Simulation summary

With DFT-LDA, we obtain for AsIn₃P₂ (No. 8) (remark: doubtful: it includes the strain energy of another functional's geometry) a heat of formation of -0.20 eV per atom.
With r2SCAN meta-GGA, we obtain for monoclinic C₅Nb₆ (remark: doubtful: it includes the strain energy of another functional's geometry) a heat of formation of -0.75 eV per atom.
With MACE-MPA-0 (machine-learned potential), we obtain for ScTi6Nb (P-6m2) a heat of formation of 0.05 eV per atom.
Calculations on Ta4AlC3 (P63/mmc) with PET-OMat-S (machine-learned potential) yield a heat of formation of -0.63 eV per atom.
Calculations on ordered W₁.₅Mo₁.₅BP (No. 38) with GGA-PBE yield a heat of formation of -0.25 eV per atom.
Calculations on AlAs₆Ga₂In₃ (No. 8) with r2SCAN meta-GGA (remark: doubtful: it includes the strain energy of another functional's geometry) yield a heat of formation of -0.42 eV per atom.
With rev-vdW-DF2, we obtain for BiGe₂S₅Sb (No. 160) a heat of formation of -0.35 eV per atom.
Calculations on Ni4GeSi3 (Pm) with PET-OMat-S (machine-learned potential) yield a heat of formation of -0.42 eV per atom.
With TPSS, we obtain for MnS₂Sn (No. 12) (remark: doubtful: it includes the strain energy of another functional's geometry) a heat of formation of -0.49 eV per atom.
With GGA-PBE, we obtain for Pb₃Se₂Te (No. 15) a heat of formation of -0.50 eV per atom.
With r2SCAN meta-GGA, we obtain for AsCuO (No. 62) (remark: doubtful) a heat of formation of -0.47 eV per atom.
With GGA-PBEsol, we obtain for cubic perovskite O₃PbZr (remark: doubtful: it includes the strain energy of another functional's geometry) a heat of formation of -2.53 eV per atom.
Calculations on NbTaV2O8 (Pmmm) with GGA-PBE yield a heat of formation of -2.45 eV per atom.
Calculations on Hf₅N₈Si (No. 82) with GGA-PBEsol (remark: doubtful: it includes the strain energy of another functional's geometry) yield a heat of formation of -1.65 eV per atom.
With r2SCAN meta-GGA, we obtain for F₄LiY (No. 166) (remark: doubtful: it includes the strain energy of another functional's geometry) a heat of formation of -3.91 eV per atom.
With MACE-MPA-0 (machine-learned potential), we obtain for AuGaSe₂ (No. 160) a heat of formation of -0.27 eV per atom.
With GGA-PBEsol, we obtain for NaTl-type InLi a heat of formation of -0.30 eV per atom.
Experimentally, RhTi (phase not stated) has a formation enthalpy of -143 kJ/mol, or -0.741 eV/atom (calorimetry at 1400 K, high-temperature mixing calorimetry). With GGA-PBEsol, we obtain for RhTi (No. 187) a heat of formation of -0.46 eV per atom.
Calculations on ReSSe (No. 187) with PET-OMat-S (machine-learned potential) (remark: doubtful: it includes the strain energy of another functional's geometry) yield a heat of formation of -0.16 eV per atom.
Calculations on Sn2GeSi5 (Cmm2) with GGA-PBEsol yield a heat of formation of 0.10 eV per atom.
Calculations on MoRe3S4Te4 (R3m) with PET-MAD-S 1.6 (machine-learned potential) yield a heat of formation of -0.53 eV per atom.
Calculations on Hf₂N₅Nb₂Zr (No. 44) with GGA-PBE yield a heat of formation of -1.45 eV per atom.
Calculations on ordered ZrGe₀.₅Si₁.₅ (No. 5) with MS2 (remark: doubtful: it includes the strain energy of another functional's geometry) yield a heat of formation of -0.51 eV per atom.
Calculations on As₄Li₇Ta (No. 15) with r2SCAN meta-GGA yield a heat of formation of -0.84 eV per atom.